DFT-PBEsol predicts that ordered In0.75Al0.125Ga0.125N (Cm) (remark: doubtful: the cell and its end members may not have kept one structure) has an enthalpy of mixing ΔH_mix from the C2/m end members In3AlN4 and In3GaN4 of 0.671 meV per atom.